DFT results

[HSE06] an O vacancy near the interface of SiO2 on the polar faces of 4H-SiC, 5.2 Å into the amorphous SiO2 from interface 1, the Si face, (0001), of 4H-SiC against SiO2, total charge 0, reaction: Si-Si + a free H atom → Si• + H-Si, or a bridge of H (remark: one path at one site in one model; not checked against measurements): initial-state energy relative to the neutral site and a free H atom = 0.08 eV, energy of the final state relative to the neutral site alone and an isolated H atom = -1.85 eV